[B2GP-PLYP-D3(BJ)//ωB97X-D3(BJ)] the gas-phase ion-pair formation e⁻ + VCl3(NMe2) → VCl2(NMe2)⁺ + Cl⁻ + e⁻ (remark: not checked against measurements; spin-contaminated): 0 K thermochemical threshold energy = 7.67 eV